First-principles data

monoclinic ZrO2 (P21/c), Re on Zr's site, net spin 0 μB at charge +3 and 1 μB at charge +2 by DFT-r2SCAN (remark: from an extrapolated curve; such barriers missed their lab check, and real ones can be far lower) => height of the crossing point above the initial-state minimum in the configuration coordinate diagram, electron capture at q = +3 1.74 eV